Computed values

Substitutional La on the Sr site in tetragonal Ga2Ca2Sr in P4/mbm (1 in 6) was studied in WC (remark: doubtful: it includes the strain energy of another functional's geometry), where its energy of substitution equals 0.2 eV.
Substitutional Bi on the Cd site in rhombohedral HgCd2O3 in R-3m (1 in 8) was studied in HSE06 (remark: doubtful: it includes the strain energy of another functional's geometry), where its energy of substitution equals 0.7 eV.
Within r²SCAN, substitutional Pd on the Si site in sinoite (Si2N2O) (1 in 24) (remark: doubtful: the cell isn't fully relaxed) is found to have an energy of substitution of 9.5 eV.
Substitutional Cl on the O site (2-fold site) in hexagonal LiKSO4 in P63 (1 in 24) was studied in r²SCAN, where its energy of substitution equals 3.2 eV.
Substitutional Hf on the Ta site in rhombohedral Al3CoTa2 in R-3m (1 in 8) was studied in r2SCAN+SOC, where its energy of substitution equals -0.1 eV.
Substitutional S on the P site in monoclinic Cd3PCl3 in Pm (1 in 4) was studied in MACE-MPA-0+D3(BJ) (machine-learned potential), where its energy of substitution equals -0.8 eV.
Within MACE-MPA-0+D3(BJ) (machine-learned potential), Pb substituting for Al in AlB2As3 in I-4m2 (1 in 9) is found to have an energy of substitution of 1.4 eV.
Bi substituting for Ge in wurtzite-stannite Cu2CdGeS4 in Pmn21 (1 in 4) was studied in TM (remark: doubtful: it includes the strain energy of another functional's geometry), where its energy of substitution equals 1.5 eV.
Substitutional Si on the Sb site (site 7 of 8) in monoclinic AlIn3Sb4 in Cm (1 in 16) was studied in r²SCAN, where its energy of substitution equals 1.2 eV.
Within PET-MAD-S 1.6 (machine-learned potential), Si substituting for Al in Heusler ScPd2Al in Fm-3m (1 in 8) is found to have an energy of substitution of 0.6 eV.
Within r²SCAN, substitutional Sb on the Te site (next to 2 Ti and 1 Zr) in monoclinic TiZrSe3Te in Pm (1 in 4) (remark: doubtful: it includes the strain energy of another functional's geometry) is found to have an energy of substitution of 1.3 eV.
Within PET-OMat-S (machine-learned potential), substitutional Ru on the Ir site in tetragonal PdIrGe in P4/nmm (1 in 8) is found to have an energy of substitution of 0.5 eV.